| Formula | Space group | System | Method | Remark | Result |
|---|---|---|---|---|---|
| ZnSiN2 | R-3m | - | r2SCAN | - | lowest optical-branch frequency at the BZ center (negative for an imaginary mode) 104.3 cm-1; κ_l,avg (300 K) 13.78 W/m-K; phonon thermal conductivity perpendicular to the c-axis at 300 K 17.35 W/m-K; average lattice thermal conductivity of the isotopically pure crystal at 300 K 14.13 W/m-K |
| β-oxalic acid (C2H2O4) | - | - | r2SCAN+D3(BJ) | - | lowest optical-branch frequency at the BZ center (negative for an imaginary mode) 79.84 cm-1 |
| cubic LiLuNiSn | F-43m | biaxially strained by -2% in the (001) plane | SevenNet-l3i5 (machine-learned potential) | - | lowest optical-branch frequency at the BZ center (negative for an imaginary mode) 108.5 cm-1 |
| monoclinic Mg3Sn2ZnO6 | Pm | - | r2SCAN+rVV10 | - | lowest optical-branch frequency at the BZ center (negative for an imaginary mode) 81.03 cm-1 |
| tetragonal GeSe | I4/mmm | P = 2 GPa | r2SCAN+rVV10 | - | lowest optical-branch frequency at the BZ center (negative for an imaginary mode) -86.14 cm-1 |
| SrCa2O3 | P-3m1 | - | PET-OMat-S+D3(BJ) (machine-learned potential) | - | lowest optical-branch frequency at the BZ center (negative for an imaginary mode) 118.8 cm-1; κ_l,avg (300 K) 8.764 W/m-K; phonon thermal conductivity perpendicular to the c-axis at 300 K 9.116 W/m-K; phonon thermal conductivity along the c-axis at 300 K 8.060 W/m-K; average lattice thermal conductivity of the isotopically pure crystal at 300 K 8.844 W/m-K |
| HfZr2N | Immm | - | PET-MAD-S 1.6 (machine-learned potential) | - | lowest optical-branch frequency at the BZ center (negative for an imaginary mode) 128.6 cm-1 |
| Sn2PbSi5 | P-42m | -0.75% uniaxial strain along [001] | HSE06 | - | lowest optical-branch frequency at the BZ center (negative for an imaginary mode) 60.87 cm-1 |
| PbCrF6 | R-3 | on the lattice of CaCrF6 | r2SCAN | doubtful: the cell isn't fully relaxed | lowest optical-branch frequency at the BZ center (negative for an imaginary mode) 73.57 cm-1 |
| CdI2-type HfSe2 | - | uniaxially strained by -0.5% along [11-20] | rev-vdW-DF2 | - | lowest optical-branch frequency at the BZ center (negative for an imaginary mode) 93.94 cm-1; κ_l,avg (300 K) 7.394 W/m-K; phonon thermal conductivity perpendicular to the c-axis at 300 K 9.999 W/m-K; phonon thermal conductivity along the c-axis at 300 K 2.182 W/m-K; average lattice thermal conductivity of the isotopically pure crystal at 300 K 7.466 W/m-K |
| Zr2As | I4/mmm | +1% uniaxial strain along [001] | PET-OMAD-S (machine-learned potential) | - | lowest optical-branch frequency at the BZ center (negative for an imaginary mode) 92.48 cm-1 |
| triclinic MnWO4 | P-1 | - | r2SCAN | not the ground state | lowest optical-branch frequency at the BZ center (negative for an imaginary mode) 88.85 cm-1 |
| rhombohedral Cd4Zn3S5Te2 | R3m | biaxially strained by +0.5% in the (0001) plane | PBEsol | - | lowest optical-branch frequency at the BZ center (negative for an imaginary mode) 17.43 cm-1 |
| tetragonal Cd3Mg2SeTe4 | I-4m2 | P = 1 GPa | r2SCAN | - | lowest optical-branch frequency at the BZ center (negative for an imaginary mode) 29.82 cm-1; average electronic part of the relative permittivity 6.266; n_avg (long-wavelength limit, mean over directions) 2.503 |
| orthorhombic Mg2Zn2STe3 | Pmm2 | constrained to the Mg2Cd2STe3 lattice | PBEsol | doubtful: two programs disagree under PBEsol | lowest optical-branch frequency at the BZ center (negative for an imaginary mode) 48.51 cm-1 |
| tetragonal BaCd3Te4 | P4/mmm | - | rev-vdW-DF2 | - | lowest optical-branch frequency at the BZ center (negative for an imaginary mode) -52.15 cm-1 |